1. ordered Na₀.₈₇₅Li₀.₁₂₅CaAs (F4̄3m, #216): HSE06 cell volume per atom 27.3 Å³/atom
2. BaIr₂O₅ (P1̄, #2): r²SCAN energy gain of the FM state over the most stable alternative spin configuration -9 meV per magnetic atom
3. fcc Zr: r²SCAN magnetic moment per atom 0.00 μB per atom
4. CuGa₃O₆ (P1̄, #2): r²SCAN formation enthalpy -1.68 eV atom⁻¹